Simulation summary

1. Fm-3m HfN(100) on Fm-3m TaN(100), fit 2: r2SCAN+rVV10 work of interfacial separation 2.00 J/m², d_min (film–substrate) 2.27 Å, interfacial contact potential -0.612 eV
2. film of β-ZrMo2O8(001) on tetragonal CuInS2(110): r2SCAN+rVV10 with HSE06 band edges VBM of ZrMo2O8 relative to CuInS2 -3.20 eV, CBM of ZrMo2O8 relative to CuInS2 -0.0606 eV